Calculated properties

Crystal, Space group, Theory, Remark, mh* (harmonic average over directions) [mₑ]
ordered K₁.₇₅Na₀.₂₅O, "Imm2, #44", r²SCAN, doubtful, 4.816